DFT results

[ωB97M-V//PBE0-D3(BJ)] gas-phase reaction Be(OiPr)2 → BeH(OiPr) + Me2CO (remark: not checked against measurements; the saddle lies below the separated products): enthalpy of activation at 298 K (one step) = 158.0 kJ/mol, one-step activation free energy at 298 K and 1 bar = 160 kJ/mol, one-step activation free energy at 500 K and 1 bar = 160 kJ/mol, one-step activation free energy at 700 K and 1 bar = 160 kJ/mol
[r²SCAN-D4//PBE0-D3(BJ)] gas-phase reaction Bi(OtBu)3 + HF → BiF(OtBu)2 + tBuOH (remark: not checked against measurements; the saddle lies below the separated products; the reactants first form a complex; the barrier from the reactants' complex may be much higher): one-step activation enthalpy at 298 K relative to the separated reactants = -53.2 kJ/mol
[r²SCAN-D4//PBE0-D3(BJ)] gas-phase reaction Ga(NEtMe)3 → GaH(NEtMe)2 + MeN=CHMe (remark: not checked against measurements): enthalpy of activation at 298 K (one step) = 142.6 kJ/mol
[CCSD(T)//ωB97M-V] gas-phase reaction SnCl2 + H2O → SnCl(OH) + HCl (remark: not checked against measurements; the saddle lies below the separated products; the barrier from the reactants' complex may be much higher): one-step activation enthalpy at 298 K relative to the separated reactants = 26.3 kJ/mol
[ωB97M-V//ωB97X-D3(BJ)] gas-phase reaction Ru(dmbd)(CO)2 + cyclo[NHSiH2NHSiH2] → RuH(cyclo[NSiH2NHSiH2])(dmbd)(CO)2, second reactant: a molecular model of a silazane ring of two Si; surface modeled: silicon nitride; dmbd: 2,3-dimethylbutadiene (remark: not checked against measurements; a structure keeps a stray imaginary mode; part of the path wasn't followed, so the barrier may be higher): enthalpy of the singlet transition state relative to the separated reactants at 298 K = 55.8 kJ/mol
[CCSD(T)//PBE0-D3(BJ)] the gas-phase reaction B(OiPr)3 → B(OH)(OiPr)2 + propene (remark: not checked against measurements): enthalpy of activation at 298 K (one step) = 266.3 kJ/mol
[ωB97M-V//PBE0-D3(BJ)] gas-phase reaction MoOF3 + SiH4 → Mo(O)HF2 + SiH3F (remark: not checked against measurements): one-step activation enthalpy at 298 K relative to the separated reactants = 15.7 kJ/mol, one-step Gibbs free energy barrier at 298 K and 1 bar relative to the separated reactants = 63 kJ/mol, one-step Gibbs free energy barrier at 500 K and 1 bar relative to the separated reactants = 96 kJ/mol, one-step Gibbs free energy barrier at 700 K and 1 bar relative to the separated reactants = 127 kJ/mol
[CCSD(T)//PBE0-D3(BJ)] gas-phase reaction Ga(nPr)3 → GaH(nPr)2 + propene (remark: the same calculation in ωB97M-V missed its lab check): enthalpy of activation at 298 K (one step) = 134.5 kJ/mol